Calculated properties

According to r2SCAN meta-GGA, Sn3Ge3Se3Te2S in #38 (remark: doubtful: it includes the strain energy of another functional's geometry) has a mixing energy relative to SnGeSeTe and SnGeSeS in the Amm2 structure of 9.966 meV atom⁻¹.